With r2SCAN, we obtain for Ru2IrO6 (space group P321) a ρ_calc of 8.69 g/cm3, an energy relative to competing phases of 93 meV/atom, a cohesive energy (E_coh) of 5.11 eV atom⁻¹ and a DOS at the Fermi level of 0.36 per eV per atom.
Calculations on the (011) surface of Be8PbSn7As12P4 (space group P1) with r2SCAN (remark: may be polar) yield a surface energy σ of 0.90 J m-2.